Computed values

An N atom (in H3N2; bonded to H and N, and to 2 Pt of the surface) of the adsorbed product of the step N2H4 → NHNH2* + H* (N2H4 dissociates at a bond to H) on bare Pt(111) (coverage 0.94 per nm²) was studied in r2SCAN+rVV10 (remark: the program warned about the relaxation's electronic state; the product may have lower forms), where its bond length N-H equals 1.02 Å, its bond length N-N equals 1.44 Å, its bond length N-Pt (to the surface) equals 2.08 Å and its height above the adsorbate-free surface's top heavy atom equals 1.5 Å.

A surface N atom (bonded to 2 H and Si, and to Zr of the adsorbate; 0.2 Å above the adsorbate-free surface's top heavy atom) beside the adsorbed product of the step N-H* + Zr(NEtMe)4 → N-Zr(NEtMe)3* + HNEtMe on Si₃N₄(0001) (β phase, NH₂: 6.0 nm⁻², NH: 6.0 nm⁻²) (coverage 0.67 per nm²) was studied in r2SCAN+rVV10 (remark: the product may have lower forms), where its bond length N-H equals 1.02 Å, its bond length N-Si equals 1.76 Å and its bond length N-Zr (to the adsorbate) equals 2.72 Å.

An N atom (bonded to H, C and Si) of intact adsorbed SiH2(NHtBu)2 on bare NiSi(010), in the setting Pnma, whose b is the shortest axis (coverage 0.44 per nm²) was studied in r2SCAN+rVV10 (remark: the thin slab distorts; the surface is metastable, as it has a lower form), where its bond length N-H equals 1.01 Å, its bond length N-C equals 1.49 Å, its bond length N-Si equals 1.70 Å and its height above the adsorbate-free surface's top heavy atom equals 3.4 Å.